Calculated properties

- ordered Hf0.5Zr0.5O2 in Pc, V_O-Al_Hf associate, polar orthorhombic phase, Hf and Zr in alternate (001) planes, charge +2, spin 1/2, on the O site with 2 Hf and 2 Zr at a mean 2.19 Å, about C1 symmetry, nucleus: Zr with 6 O at 2.01 to 2.23 Å, 3.22 Å from the atom with the most spin: PBEsol on HSE06 geometries (remark: the isotropic part lacks core polarization) axial hyperfine parameter b of ⁹¹Zr (defined by A∥ = a + 2b) 0.16 MHz
- monoclinic zirconia in P2_1/c, V_O-V_O associate, charge +1, spin 1/2, on the O site with 4 Zr at a mean 2.21 Å and the O site with 3 Zr at a mean 2.09 Å, about C1 symmetry, nucleus: Zr with 7 O at 2.06 to 2.27 Å, 3.41 Å from the atom with the most spin: DD-PBE0 on HSE06 geometries (remark: hardly checked against measurements for such a metal; the orbital term is left out, and may be large; the isotropic part lacks core polarization) axial hyperfine parameter b of ⁹¹Zr (defined by A∥ = a + 2b) -0.38 MHz